First-principles data

Formula; System; Theory; Remark; Result
gallium nitride; Sb replacing N, charge +1, spin 1/2, about C1 symmetry, nucleus: Ga with 4 N at 1.92 to 1.96 Å, 5.01 Å from the atom with the most spin; PBEsol on HSE06 geometries; the isotropic part lacks core polarization; "isotropic ⁶⁹Ga hyperfine coupling a 19.9 MHz; axial ⁶⁹Ga hyperfine coupling b (A∥ = a + 2b) 4.43 MHz"
low quartz (silica); B-P pair (B_Si–P_Si), charge +1, spin 1/2, about C1 symmetry, nucleus: Si with 4 O at 1.59 to 1.67 Å, 1.67 Å from the atom with the most spin; DD-PBE0 on HSE06 geometries; -; net spin on the atom (in its Voronoi cell) -0.004 electrons